Simulation summary

HfTiNb4Ga6 [#12] / r2SCAN+SOC (remark: doubtful: it includes the strain energy of another functional's geometry) / energy of mixing from TiNb2Ga3 and HfNb2Ga3 in the Cmmm structure: 6.670 meV/atom